{"compound": "GaNb₄S₈", "space_group": "F4̄3m", "method": "optB88-vdW", "site-resolved spin magnetic moment of Nb [Bohr magnetons]": 0.00}
{"compound": "cubic Laves phase Co₂Nb", "method": "rVV10", "site-resolved spin magnetic moment of Nb [Bohr magnetons]": 0.00, "site-resolved spin magnetic moment of Co [Bohr magnetons]": 0.00}
{"compound": "A15 Nb3Al", "space_group": "Pm-3n", "method": "DFT-PBE", "site-resolved spin magnetic moment of Nb [Bohr magnetons]": 0.00}
{"compound": "C14 Laves phase Fe₂Nb", "method": "r2SCAN+rVV10", "site-resolved spin magnetic moment of Nb [Bohr magnetons]": 0.28, "site-resolved spin magnetic moment of Fe [Bohr magnetons]": 2.58}